Simulation summary

formula; symmetry; system; method; remark; result
AuAgGa2; Fm-3m, cubic; on the lattice of AuScGa2; PBE; -; "average distance from each atom to its closest neighbor 2.856 angstrom; average nearest-neighbor distance at the 8-coordinate Ag site 2.856 angstrom"
SnSeTe; -; sheet; PBEsol; -; "average distance from each atom to its closest neighbor 2.856 angstrom; vertical distance between the top and bottom atoms 4.038 angstrom; lattice parameter a 3.663 angstrom; average nearest-neighbor distance at the 6-coordinate Sn site 2.934 angstrom"
Fe4HgPb; P-6m2; on the lattice of Ru4HgPb; PBEsol; -; "average distance from each atom to its closest neighbor 2.626 angstrom; average first-shell bond length around the Fe site 2.804 angstrom"
zinc-blende SiGe; F-43m; +3.6% shear strain between [110] and [001]; r2SCAN; -; "average distance from each atom to its closest neighbor 2.381 angstrom; minimum distance from Ge to its nearest neighbors 2.381 angstrom; distance from Ge to its farthest first-shell neighbor 2.423 angstrom"
NbVNi6; C2/m, monoclinic; +2% uniaxial strain along [001], other dimensions held; PBEsol; -; "average distance from each atom to its closest neighbor 2.495 angstrom; minimum distance from Nb to its nearest neighbors 2.550 angstrom; distance from Nb to its farthest first-shell neighbor 2.594 angstrom"
V5Ge3; I4/mcm, tetragonal; on the lattice of Mo5Ge3; PBE; -; "average distance from each atom to its closest neighbor 2.570 angstrom; average first-shell bond length around the V site 2.786 angstrom"
wurtzite cuprous hydride; -; +2% biaxial strain in the (10-10) plane, other dimensions held; PBEsol; -; "average distance from each atom to its closest neighbor 1.735 angstrom; minimum distance from H to its nearest neighbors 1.735 angstrom; distance from H to its farthest first-shell neighbor 1.745 angstrom"
TaNbO5; P2_1/m, monoclinic; +2.4% uniaxial strain along [010], other dimensions held; PBE; -; "average distance from each atom to its closest neighbor 1.952 angstrom; minimum distance from O to its nearest neighbors 1.888 angstrom; distance from O to its farthest first-shell neighbor 2.176 angstrom"
Ni3Al (trinickel aluminide); Fm-3m, cubic; on the lattice of Ni3Sn; PBE; -; "average distance from each atom to its closest neighbor 2.571 angstrom; average nearest-neighbor distance at the 8-coordinate Al site 2.571 angstrom"
YGaS2H2; Pmm2, orthorhombic; on the lattice of YGaSe2H2; PBEsol; -; "average distance from each atom to its closest neighbor 2.173 angstrom; average nearest-neighbor distance at the 12-coordinate S site 2.903 angstrom"
GeSn3S5Se3; Pm, monoclinic; +1.6% biaxial strain in the (001) plane, other dimensions held; PBE+D3(BJ); -; "average distance from each atom to its closest neighbor 2.578 angstrom; minimum distance from S to its nearest neighbors 2.461 angstrom; distance from S to its farthest first-shell neighbor 2.632 angstrom"
VNb2CN2; P3m1, trigonal; on the lattice of TiNb2CN2; r2SCAN; -; "average distance from each atom to its closest neighbor 2.160 angstrom; average nearest-neighbor distance at the 6-coordinate V site 2.145 angstrom"
KScHf2O6; I-42m, tetragonal; on the lattice of KScTi2O6; PBEsol; -; "average distance from each atom to its closest neighbor 2.041 angstrom; average nearest-neighbor distance at the 6-coordinate Hf site 1.982 angstrom"
GeBiGa3Te7; P3m1; +1.5% biaxial strain in the (0001) plane, other dimensions held; r2SCAN+rVV10; -; "average distance from each atom to its closest neighbor 2.858 angstrom; minimum distance from Ga to its nearest neighbors 2.737 angstrom; distance from Ga to its farthest first-shell neighbor 3.085 angstrom"
GeSi3; P3m1, trigonal; +2.4% biaxial strain in the (0001) plane, other dimensions held; PBE; -; "average distance from each atom to its closest neighbor 2.415 angstrom; minimum distance from Si to its nearest neighbors 2.397 angstrom; distance from Si to its farthest first-shell neighbor 2.452 angstrom"
BaPbTi2O6; Pmm2; +4.5% shear strain between [001] and [010]; PBEsol; -; "average distance from each atom to its closest neighbor 2.029 angstrom; minimum distance from Pb to its nearest neighbors 2.515 angstrom; distance from Pb to its farthest first-shell neighbor 2.877 angstrom"
alpha-aluminum(III) oxide; -; -3.6% biaxial strain in the (0001) plane, other dimensions held; PBE; -; "average distance from each atom to its closest neighbor 1.826 angstrom; minimum distance from O to its nearest neighbors 1.826 angstrom; distance from O to its farthest first-shell neighbor 1.944 angstrom"
TeMoO6; P4/n, tetragonal; on the lattice of WMoO6; PBE; -; "average distance from each atom to its closest neighbor 1.845 angstrom; average nearest-neighbor distance at the 5-coordinate Te site 1.900 angstrom"
TaW2SnSe3S5; P3m1, trigonal; +2.4% biaxial strain in the (0001) plane, other dimensions held; PBE+D3(BJ); doubtful: the k-mesh, or the interpolation on it, may be too coarse; average distance from each atom to its closest neighbor 2.520 angstrom
Cs2TiCl6; Fm-3m; +0.75% shear strain between [110] and [001]; PBEsol; -; "average distance from each atom to its closest neighbor 2.619 angstrom; minimum distance from Cl to its nearest neighbors 2.340 angstrom; distance from Cl to its farthest first-shell neighbor 2.341 angstrom"
Zn3O4; Fd-3m, cubic; on the lattice of Mn3O4; PBEsol; -; "average distance from each atom to its closest neighbor 1.959 angstrom; average first-shell bond length around the Zn site 2.003 angstrom"
Pb2TiSnO6; Fm-3m, cubic; on the lattice of Ba2TiSnO6; PBEsol; -; "average distance from each atom to its closest neighbor 2.167 angstrom; average nearest-neighbor distance at the 12-coordinate Pb site 2.870 angstrom"
AlPS4 (aluminium thiophosphate); I222, orthorhombic; +2.4% biaxial strain in the (001) plane, other dimensions held; r2SCAN+D3(BJ); -; "average distance from each atom to its closest neighbor 2.091 angstrom; minimum distance from S to its nearest neighbors 2.056 angstrom; distance from S to its farthest first-shell neighbor 2.267 angstrom"
Hf2SnSiO8; P-1, triclinic; +1% biaxial strain in the (010) plane, other dimensions held; PBEsol; -; "average distance from each atom to its closest neighbor 1.920 angstrom; minimum distance from O to its nearest neighbors 1.820 angstrom; distance from O to its farthest first-shell neighbor 2.125 angstrom"
ZrHf3Si4; Pmm2, orthorhombic; on the lattice of ZrTi3Si4; PBEsol; -; "average distance from each atom to its closest neighbor 2.646 angstrom; average first-shell bond length around the Hf site 2.772 angstrom"
FeNi; P4/mmm; on the lattice of FePd; PBEsol; -; "average distance from each atom to its closest neighbor 2.645 angstrom; average nearest-neighbor distance at the 12-coordinate Ni site 2.652 angstrom"
HgZnTe2; P3m1, trigonal; on the lattice of CdZnTe2; PBEsol; -; "average distance from each atom to its closest neighbor 2.681 angstrom; average nearest-neighbor distance at the 4-coordinate Hg site 2.787 angstrom"
SnSSe; -; ultrathin sheet; PBE; -; "average distance from each atom to its closest neighbor 2.694 angstrom; vertical distance between the top and bottom atoms 3.336 angstrom; lattice parameter a 3.700 angstrom; average nearest-neighbor distance at the 6-coordinate Sn site 2.711 angstrom"
RbOH (rubidium hydroxide); P2_1/m, monoclinic; +1.5% biaxial strain in the (010) plane, other dimensions held; PBEsol; -; average distance from each atom to its closest neighbor 1.572 angstrom
PtPdTe2Se2; P3m1, trigonal; +3% uniaxial strain along [11-20], other dimensions held; PBEsol; -; "average distance from each atom to its closest neighbor 2.602 angstrom; minimum distance from Pt to its nearest neighbors 2.572 angstrom; distance from Pt to its farthest first-shell neighbor 2.671 angstrom"
MnWF6; R-3, rhombohedral; +1.6% biaxial strain in the (0001) plane, other dimensions held; PBE; -; "average distance from each atom to its closest neighbor 2.005 angstrom; minimum distance from F to its nearest neighbors 1.988 angstrom; distance from F to its farthest first-shell neighbor 2.125 angstrom"
Pt2STe; -; sheet, +0.5% uniaxial strain along a shortest lattice vector; PBEsol; -; "average distance from each atom to its closest neighbor 2.450 angstrom; vertical distance between the top and bottom atoms 3.866 angstrom; minimum distance from Te to its nearest neighbors 2.577 angstrom; distance from Te to its farthest first-shell neighbor 2.578 angstrom; transverse in-plane strain ε_trans -0.304 %"